DFT results

With r²SCAN, we obtain for F on O's site next to a vacancy of O in wurtzite ZnO (P63mc) (charge +1, atom: Zn with 2 O at 1.97 Å, 1 F at 2.32 Å and 1 Zn at 2.69 Å, 1.6 Å from the defect) a ground-state Bader charge of Zn of 0.81 e and a change in Zn Bader charge relative to the perfect crystal of -0.46 e.

With r2SCAN+rVV10, we obtain for the reaction hexyne → C6H9* + H* (by C-H scission, on the surface's metal atoms; hexyne = 3-hexyne) on pristine TiN(100) (1.16 nm² of surface per supercell) a d_TS(C–H) of the bond cleaved in the reaction of 1.64 Å, a lower bound on ν_imag of the transition state of 800 1/cm and a ΔZPE‡ relative to the separated reactants of -0.21 eV.

Calculations on one He atom in amorphous Zr2Al2O7 with transition-state theory on r2SCAN+rVV10 (remark: not checked against measurements; a learned potential made the glass; uncertain by an order of magnitude or more; a real film may be far more permeable) yield a log₁₀[P/(mol m⁻¹ s⁻¹ Pa⁻¹)] for the dilute gas at 25 °C, 5-cell median of -47.7, a log₁₀[P/(mol m⁻¹ s⁻¹ Pa⁻¹)] for the dilute gas at 200 °C, 5-cell median of -35.1 and a log₁₀[P/(mol m⁻¹ s⁻¹ Pa⁻¹)] for the dilute gas at 400 °C, 5-cell median of -28.7.

Calculations on an O atom (bonded to 1 In, 1 Ga and 2 Zn; 2.71 Å from the defect) at an O vacancy (charge 0; the missing O was bonded to 1 In, 1 Ga and 1 Zn; nearest metals Zn at 1.4 Å, Ga at 1.7 Å, In at 1.9 Å, Zn at 2.8 Å and Zn at 3.4 Å) in low-density non-crystalline InGaZnO4 (mass density 5.53 g/cm³) with r²SCAN (remark: such values missed their lab check; a learned potential made the glass) yield a ¹⁷O C_Q of -2.98 MHz and an EFG tensor asymmetry of 0.49.

Calculations on the gas-phase dissociation SeCl(OiPr) → Se(OiPr) + Cl with CCSD(T)//ωB97X-D3(BJ) (remark: not checked against measurements) yield a bond cleavage energy at 0 K of 2.61 eV.

With r2SCAN ΔSCF on r2SCAN+rVV10 geometries, we obtain for a surface Mo atom (bonded to O and 10 Mo, and to C of the adsorbate; 1.1 Å below the adsorbate-free surface's top heavy atom) beside intact adsorbed butanal on Mo(110) surface with a 1/2 ML (2×1) oxygen overlayer in threefold sites (0.89 nm⁻² coverage) (remark: its lab check passed, but had no case like this) a Mo 3d5/2 binding energy (referenced to the Fermi level, calibrated to one measured line) of 228.16 eV, a binding energy offset of the molybdenum 3d5/2 photoemission peak from the substrate's own peak of 0.26 eV, a ΔBE_initial(Mo 3d5/2) vs. substrate peak of 0.38 eV and a final-state contribution to the Mo 3d5/2 core-level shift relative to the substrate peak of -0.12 eV.

Calculations on substitutional Cl in diamond cubic Si (Fd-3m) (lowest-energy configuration for each charge state) with HSE (remark: a charge isn't stable at this strain) yield a strain-induced change in formation energy of the defect in charge state +2 with the Fermi level at the valence band maximum, most favourable orientation, (001) biaxial strain of -2% of 256 meV and a strain-induced change in formation energy of the defect in charge state +2 with the Fermi level at the valence band maximum, most favourable orientation, (001) biaxial strain of +2% of 91 meV.

With ωB97M-V/SMD//B3LYP-D4, we obtain for the aqueous oxidation of the Si-H bond of Si(OSiH3)3-H (a cluster model of silicon's native oxide) by H2O2 with F⁻ (3 further explicit waters, etchant at 1 mol/L, its parts already together, multistep oxidation) (remark: this method missed its lab check; probably too high, as this functional overestimates saddles with a long O-O bond) a Gibbs energy of the second transition state relative to the separated reactants (H-O forms, Si-H breaks, O-O breaks and 2 H transfers, 25 °C) of 114.0 kJ/mol.

Calculations on t-BaTiO3(001) (space group P4mm) between Ni-terminated NiAl(001) electrodes in short circuit (17 cation planes with TiO2 outermost, NiAl (structure type CsCl) strained to the film's in-plane cell, sharp-interface monodomain model) with r2SCAN+rVV10 (remark: not checked against measurements) yield an out-of-plane strain ε_33 at the film's midplane (reference: bulk at the same in-plane lattice) of -0.7 % and a bulk value of the average out-of-plane cation–anion polar shift of 0.14 Å.

With r²SCAN, we obtain for La at the Al position next to an interstitial H atom in alpha-Al2O3 (net charge -1 e) a net Bader charge of one oxygen atom located 3.4 Å from the centre of the defect of -1.68 e, an O Bader charge (mean of 2 atoms, 3.7 Å from defect centre) of -1.66 e and a net Bader charge of one oxygen atom located 4.2 Å from the centre of the defect of -1.67 e.

Calculations on a rearranged configuration of a-Si3N4 with surface NH2 and NH after HF adsorption at 3.4 molecules/nm² (periodic surface cell, 1.16 nm² in area) with r2SCAN+rVV10 (remark: a rebuilt layer, which a real surface needn't reach; from a provisional projection; one patch of a glass that a learned potential made) yield an arithmetic mean of the H-N ICOHP over added H atoms bonded to 1 N of -8.99 eV and an average H–N ICOBI of added H atoms coordinated to 1 N of 0.85.

Calculations on SiHCl3 + HI → SiHCl2I + HCl (gas-phase protonolysis) with ωB97X-D3(BJ) yield an entropy of activation at 298 K and 1 bar (singlet pathway, from separated reactants) of -132.8 J/(mol K) and a ΔZPE‡ (singlet, relative to separated reactants) of 0.2 kJ/mol.

With r²SCAN, we obtain for a near-interface dangling-bond defect on a Si atom bonded to three C atoms, in SiO2 on the polar (0001)/(000-1) surfaces of 4H-SiC (in the 4H-SiC, 0.8 Å away from interface 1 with SiO2, Si face (0001)) (remark: one site in one model; the same calculation in HSE06 failed its lab check) an E(+1/0) − E_V in terms of the 4H-SiC valence band edge of 1.26 eV.

With ωB97M-V//ωB97X-D3(BJ), we obtain for gaseous TaCl (name: tantalum monochloride) (remark: a ground state's spin is unsure) a Ta 6s contribution to the orbital from which the electron is removed in vertical ionisation of 84 %, a Ta 5d contribution to the orbital from which the electron is removed in vertical ionisation of 10 %, a proportion of the orbital vacated on vertical ionisation lying outside the occupied shells of the free atoms of 4 % and a √⟨r²⟩ of the orbital emptied upon vertical ionization of 1.9 Å.

Calculations on monoclinic (P21/c) HfO2 with La on 12.5% of the cation sites and compensating vacancies on 3.12% of the O sites (clamped to the polar phase's (001) plane at -2% biaxial strain, in its own lowest orientation, one quasi-random Hf28La4O62 cell) with r2SCAN+rVV10 yield an average transverse effective charge Z*_T of La of 4.29 e, an average transverse effective charge Z*_T of Hf of 5.10 e and an average transverse effective charge Z*_T of O of -2.58 e.

Calculations on the gas-phase ligand exchange SiCl(CH3)3 + Zn(C2H5)2 → Si(CH2CH3)(CH3)3 + Zn(C2H5)Cl with PBE0-D3(BJ)//ωB97X-D3(BJ) (remark: not checked against measurements) yield an activation enthalpy ΔH‡ at 298 K for the singlet pathway from isolated reactants of 123.3 kJ/mol.

Calculations on the transformation of HF plus Si(NH2)3(OSiH3) into SiF(NH2)3 plus SiH3(OH) under aqueous conditions (purely implicit solvation in pure water, undissociated molecules at 1 M) with ωB97M-V/SMD//B3LYP-D4 (remark: checked against only a few measurements; the continuum hydrates HF too weakly) yield a ΔG at 25 °C of -39.3 kJ/mol and a change in electronic energy on reaction of -28.2 kJ/mol.

Calculations on the gas-phase ligand exchange TaI5 + Al(CH3)3 → Ta(CH3)I4 + Al(CH3)2I with CCSD(T)//ωB97X-D3(BJ) (remark: not checked against measurements) yield a heat of reaction ΔH at 298 K of -32.5 kJ/mol.

With HISS, we obtain for Cl_O in amorphous In-Zn oxide (In:Zn = 1:1) (oxygen site, original nearest neighbors: Zn 1.95 Å, In 2.05 Å, In 2.11 Å) (remark: a learned potential made the glass; not checked against measurements; one site in one model; includes a lasting rearrangement of the glass) a V_O filling energy per ½Cl2 (charge 0 vacant, +1 occupied, ε_F at the CBM, negative if energy is released) of -1.81 eV and a V_O filling energy per ½Cl2 (charge +2 vacant, +1 occupied, ε_F at the CBM, negative if energy is released) of -2.39 eV.

With r2SCAN+rVV10, we obtain for HfI4 on (2×1) Si0.5Ge0.5(100) with the dimer dangling bonds saturated by hydrogen, one H per dimer atom (molecular adsorption, coverage 0.82 nm⁻²) (remark: one random arrangement of the alloy) an adsorbate charge state from Bader charge analysis (net charge, electron gain negative) of 0.01 e and a vacuum level shift upon adsorption of 0.36 eV.

With harmonic transition-state theory on rev-vdW-DF2, we obtain for NH3* dissociation into NH2* + H* on the Ru(0001) surface at an acac coverage of 2.5 nm⁻² (1.59 nm² cell, acac: acetylacetonate) (remark: this method missed its lab check on clean surfaces' barriers; the barrier may be too high, as the path starts above the reactants' lowest state) a log10 k_fwd (s⁻¹) at 200 °C of -4.2, a log10 k_fwd (s⁻¹) at 300 °C of -1.1, a log10 k_fwd (s⁻¹) at 400 °C of 1.2, a base-10 logarithm of the per-site reverse rate constant in s⁻¹ at 300 °C and unit coverages of -1.0 and a log10 γ (reaction probability per gas-phase collision with the surface, no blocking by the layer, 300 °C) of -5.4.

With ωB97M-V//ωB97X-D3(BJ), we obtain for the gas-phase dissociation Al(tBu)Cl2 → AlCl2 + tBu (remark: not checked against measurements) a bond cleavage energy at 0 K of 3.09 eV.

Calculations on interstitial N in alpha-GaN (charge +2, C1 but nearly Cs symmetry, local vibrational mode: the 2nd highest of 3, mostly of atoms other than the defect's N, in a phonon gap) with HSE06 at r2SCAN's lattice (remark: its lab check passed, but had no case like this) yield a harmonic vibrational frequency of 473 1/cm.

With PBEsol on rescaled r2SCAN geometries, we obtain for a freestanding 0.84-nm-thick (001)-oriented thin film of orthorhombic NiSi (Pnma) (12 atomic layers thick, terminated on each side by Si 0.59 Å above the next Ni plane before relaxation, ordered top-side F adsorption at 5.9×10¹⁴ atoms/cm², [010] transport at 300 K) (remark: not checked against measurements) a ballistic conductance per unit width of 6.37 G₀/nm, a ballistic conductance per unit cross-sectional area of 0.592 ×10¹⁵ S/m², a bulk-normalized ballistic conductance per area of 1.02 and a conductivity ratio σ/σ_bulk assuming equal, constant relaxation times of 0.851.